We ran rev-vdW-DF2 on the reaction CHCHCCH* → CHCHCC* + H* on Ru(10-15) and found that its dTS(C-H), breaking bond is 1.54 angstrom, its transition-state imaginary-mode wavenumber with immobile slab atoms, sign dropped is 827 cm-1, its net Bader charge of the adsorbate at the transition state is -1.00 e and its zero-point vibrational energy correction to the forward reaction barrier is -0.10 eV.